LAK with a full core hole on r²SCAN geometries run on amorphous In-Ga-Zn-O (In:Ga:Zn = 1:2:1), O atom (neighbours Ga at 1.90 Å (which has 4 O), Zn at 1.99 Å (4 O), Zn at 2.00 Å (5 O), In at 2.19 Å (5 O)), sample from quench run 5, no defects, structurally rearranged to lower energy, line broadening of 1 eV, absolute energy scale set by the measured peak of ZnO (remark: such values missed their lab check; a learned potential made the glass) finished: photon energy at which the O K-edge absorption cross section first reaches 0.25 Mb = 532.37 eV, O K-edge XAS centroid (528–548 eV) = 538.87 eV, position of the 1st of 2 absorption peaks at the O K edge = 534.8 eV, O K-edge NEXAFS peak energy (2nd peak out of 2) = 541.3 eV
CCSD(T)//ωB97X-D3(BJ) run on the gas-phase dissociative electron attachment e⁻ + SnCl3(O2CH) → SnCl2(O2CH)⁻ (rearranged) + Cl (remark: not checked against measurements) finished: thermochemical threshold at 0 K = -0.46 eV
DFT-r2SCAN run on ordered Hf₀.₅Zr₀.₅O₂ in Pc, (N_O–La_Zr) defect complex, chemically ordered alloy, most stable configuration at every charge state (remark: its two charges lie on unlike sites or axes; not checked against measurements) finished: (0/+) donor level above the valence band = 1.11 eV, pressure coefficient of the (+1/0) transition level relative to the valence band maximum = -29 meV/GPa, rate of change with pressure of E_C − E_T for the (+1/0) level = 42 meV/GPa
HSE06-D3(BJ)//r²SCAN+rVV10 run on amorphous AlF3, ligand transfer F* + Hacac → acac* + HF, which hands acac to a top Al atom (originally bonded to 5 F), 1.39 nm² cell (remark: not checked against measurements; one site of one small amorphous model) finished: adsorption energy E_ads prior to reaction, with negative values for exothermic adsorption = -2.09 eV, ΔE from separated reactants to adsorbed products, prior to desorption = -1.10 eV, ΔE_r between separated reactants and separated products, surface in its lowest-lying structure found = -0.45 eV
r²SCAN+rVV10 run on wurtzite GaN (0001) slab model (space group P63mc, 6 cation layers, no substrate), OH⁻/H⁺ adsorbed on the positive/negative polar surface, 2 of each per 2×2 supercell of area 35 Å² (remark: not checked against measurements) finished: average bond distance in metal layer 1 counting from the positively polarised surface = 1.983 Å, average bond distance in metal layer 2 counting from the positively polarised surface = 1.935 Å, average bond distance in metal layer 3 counting from the positively polarised surface = 1.940 Å, average bond distance in metal layer 4 counting from the positively polarised surface = 1.940 Å, average bond distance in metal layer 5 counting from the positively polarised surface = 1.939 Å, average bond distance in metal layer 6 counting from the positively polarised surface = 1.923 Å
r²SCAN+rVV10 run on bare GaP(001)(2×4) mixed-dimer surface, reaction Ga(C2H5)3(g) → Ga(C2H5)2* + C2H5* (dissociative adsorption; Ga(C2H5)2 goes to the P atom and C2H5 to the Ga atom) at the two atoms of one dimer (bare Ga and bare P), lateral cell area of 2.36 nm² finished: transition-state Bader charge of the reacting P atom = -0.92 e, transition-state Bader charge of the reacting C atom = -0.47 e
DFT-HSE06 run on Ge, point defect Ag_Ge, at the measured lattice, charge -2, spin 1/2, about Cs symmetry, nucleus: Ge with 4 Ge at 2.45 to 2.46 Å, 6.09 Å from the atom with the most spin, mean of 2 alike (remark: probably depends on the cell's size; sensitive to the k-mesh; the isotropic part lacks core polarization) finished: isotropic component of the germanium-73 hyperfine tensor = -12.6 MHz, uniaxial part (A∥ − A_iso)/2 of the Ge-73 hyperfine tensor = -1.88 MHz
r²SCAN + Landauer transport run on Mg-doped Σ7 (321)[-111] symmetric tilt grain boundary of bcc Mo, on Mo sites, solute coverage 1.08 atoms/nm² (remark: this method missed its lab check on pure metals' clean boundaries; may not be converged) finished: added area-specific resistance vs. the undoped boundary = 0.088 fΩ m², area-normalized resistance = 0.854 fΩ m², mean electron reflection probability = 50.4 %, areal Landauer conductance = 0.5906 ×10¹⁵ S/m²
r²SCAN+rVV10 run on α-cristobalite SiO2(101) with 4.9 single silanols per nm², band of the torsion of OH bonded to Hf (one mode per cell) at the reacting site before the step Hf-O-H* + TiCl4 → Hf-O-TiCl3* + HCl (earlier: HfCl4 binds at O-H and loses Cl as HCl, then H2O replaces the grafted group's Cl with OH, releasing HCl (three times)), 1.6 nm² cell (remark: such values missed their lab check in r2SCAN+rVV10; less sure, as it couples to atoms that were held) finished: harm. freq. = 429 1/cm, harmonic wavenumber after deuteration (H → D) = 327 1/cm
DD-PBE0 on HSE06 geometries run on wurtzite AlN in P63mc, C on N's site next to Ti on Al's site, charge +1, spin 1/2, about C3v symmetry, nucleus: Ti with 3 N at 1.92 Å and 1 C at 1.97 Å, part of the defect, 1.97 Å from the atom with the most spin finished: Voronoi spin population of the atom = 0.208 electrons
r²SCAN molecular dynamics run on cubic GaSb in F-43m, primary Sb recoil, primary knock-on atom with 4 bonds to Ga, initial velocity along [0.75 0.4 1], 54° from head-on with a bonded neighbor, aimed 1.4 Å wide of the Sb atom 4.1 Å ahead, 144-atom system at 0 K (remark: not checked against measurements; from the kinematics of one head-on collision with a free atom) finished: threshold H ion energy for any lasting displacement damage = 384 eV, threshold He ion energy for any lasting displacement damage = 101 eV, threshold B ion energy for any lasting displacement damage = 41.7 eV, threshold F ion energy for any lasting displacement damage = 26.8 eV, threshold Ar ion energy for any lasting displacement damage = 16.8 eV, threshold As ion energy for any lasting displacement damage = 13.3 eV
DFT-r2SCAN run on tetragonal W₂N in I4₁/amd, freestanding 0.38-nm-thick (101)-oriented thin film, slab of 6 atomic layers with two tungsten-terminated surfaces, each cleaved 0.94 Å above the subsurface N/W layer finished: geometry-optimised interlayer separation (layers 1 and 2 from the top) = 0.686 Å, relaxed interlayer distance between layers 2 and 3 from the top (negative because their order is reversed) = -0.292 Å, geometry-optimised interlayer separation (layers 3 and 4 from the top) = 1.488 Å